First-principles data

Task: estimate the DFT-PBE result for Al4Sb3As (space group Amm2).
Answer: harmonic average of the effective mass of holes over crystal directions 0.160 m₀, G_VRH 30.82 GPa and VRH Young's modulus 77.37 GPa

Q: What does DFT-PBEsol give for Ba2HfZrO6 (space group P4/mmm) (at 1.5 GPa)?
A: The a-axis length is 4.152 Å, the c lattice constant is 8.306 Å, the density is 7.427 g cm⁻³ and the avg. NN distance rNN is 2.243 Å.